Simulation summary

Crystal & Space group & Case & Theory & Defect's classical barrier to capture [eV] & Peak energy of the acceptor's emission [eV] \\
\hline
zircon-type ScVO$_4$ & #141 & N dopant on an O site (N$_\text{O}$) & r2SCAN, against HSE06's band edges & 0.53 & 1.34 \\
monoclinic HfO2 & P21/c & Sc on Hf's site & r2SCAN, against HSE06's band edges & 3.37 & 3.80 \\
monoclinic ZrO$_2$ & - & N dopant on an O site (N$_\text{O}$) & r2SCAN, against HSE06's band edges & 1.20 & 2.18 \\
hexagonal BaGa(BO$_3$)F$_2$ & #176 & N dopant on an O site (N$_\text{O}$) & r2SCAN, against HSE06's band edges & 1.06 & 2.52 \\